Computed values

silanol-terminated SiO2(101) in the α-cristobalite structure, αOH = 4.9 OH/nm² (single silanols only), reaction O-VO(OiPr)2* + H2O → O-VO(OH)(OiPr)* + iPrOH (co-reactant's ligand exchange; following O-H* + VO(OiPr)3 → O-VO(OiPr)2* + iPrOH; the grafted V is bonded to one O of the surface), 1.63 nm² surface cell by r2SCAN+rVV10 (remark: the reference surface relaxed to a lower form) → bond distance of the new V-O bond in the product state 1.79 angstrom, bond distance of the new H-O bond in the product state 0.98 angstrom